Q: What does r2SCAN-D4//ωB97X-D3(BJ) give for SnHCl → SnCl + H (gas phase) (remark: not checked against measurements)?
A: The bond dissociation energy at 0 K is 2.46 eV.